Simulation summary

compound & symmetry & functional & remark & result \\
\hline
K2NaCrF6 & Fm-3m & BEEF-vdW & - & largest spin moment on one atom 2.795 μB \\
Pd$_{13}$Rh$_2$ & No. 2 & DFT-PBEsol & doubtful & largest spin moment on one atom 0.000 μB; spin polarisation near the Fermi level -0.81 % \\